{"compound": "silver gold selenide (Ag3AuSe2)", "space_group": "No. 214", "method": "r2SCAN meta-GGA", "hole polaron binding energy (Fröhlich model) [meV]": 13, "large-polaron binding energy for electrons [meV]": 6}
{"compound": "Cu2MgO4", "space_group": "I41/amd", "system": "at 600 K", "method": "r2SCAN meta-GGA", "wavenumber below which modes carry 50% of the heat in a polycrystal with 100 nm grains [1/cm]": 119, "wavenumber below which modes carry 90% of the heat in a polycrystal with 100 nm grains [1/cm]": 290}
{"compound": "half-Heusler VCoSn", "space_group": "F-43m", "method": "r2SCAN meta-GGA", "remark": "without LO-TO splitting", "highest Γ-point phonon frequency [1/cm]": 266}
{"compound": "Ba4Te2SeS", "space_group": "No. 10", "system": "electrons", "method": "HSE06 with spin–orbit coupling", "peak relaxation-time-normalized power factor at 300 K [×10¹⁰ W/(m K² s)]": 10, "peak relaxation-time-normalized power factor at 600 K [×10¹⁰ W/(m K² s)]": 29, "peak relaxation-time-normalized power factor at 900 K [×10¹⁰ W/(m K² s)]": 52}